formula  symmetry  method  remark  magnetization M [μ_B/atom]
tetragonal BCr5  I-4m2  DFT (r2SCAN)  -  0.00
TiFe2GaC2  P63/mmc  DFT (PBEsol)  -  0.00
orthorhombic B2RhSc3  Pmmm  DFT (r2SCAN)  the magnetic order is undecided  0.06
CoNi2Zn  Fm-3m  DFT (r2SCAN)  the magnetic order is undecided  0.65
tetragonal Mn4Se2Si  I4/mmm  DFT (r2SCAN)  -  0.00
rhombohedral PtS  R-3c  hybrid DFT (HSE06)  -  0.00
tetragonal Cr6Pt  I4/mmm  DFT (r2SCAN)  -  0.00
orthorhombic CuPtSe2  Pmmm  r2SCAN+rVV10  -  0.00
rhombohedral AuF6Fe  R32  r2SCAN+rVV10  -  0.00
monoclinic GeS4V2  P2_1/m  DFT (r2SCAN)  -  0.00
Ca2GaSnN3  P21/m  hybrid DFT (HSE06)  -  0.00
tetragonal C4Mn4Y  I4/m  DFT (r2SCAN)  -  0.16
cubic AlMo16S32Ti4  P-43m  DFT (r2SCAN)  the magnetic order is undecided  0.06
La6VN  Cmcm  DFT (r2SCAN)  -  0.00
SnGeO  P63mc  r2SCAN+rVV10  -  0.00
cubic Al8Fe3NiPd4  Pm-3m  r2SCAN+rVV10  -  0.08
trigonal B3Y7  P3  DFT (r2SCAN)  the magnetic order is undecided  0.03
monoclinic GaOSr  C2/m  DFT (r2SCAN)  -  0.00
trigonal CrCu3Fe3O15Sc5  P31m  r2SCAN+U+rVV10  -  0.00
tetragonal Ni4Ti5V  P4/m  DFT (r2SCAN)  -  0.07
cubic Al3Cu8SnTi4  Pm-3m  DFT (r2SCAN)  -  0.00
rhombohedral Sn2Sr  R-3m  DFT (PBEsol)  -  0.00
monoclinic K7P3  P2_1/m  r2SCAN+rVV10  -  0.00
orthorhombic Au3Os7Ta20  Amm2  DFT (r2SCAN)  -  0.00